Computed values

r²SCAN predicts that trigonal Ti₃Mn₃FePd₉ (P3̄m1, #164) has a shear modulus of 64 GPa and a Young's modulus of 170 GPa.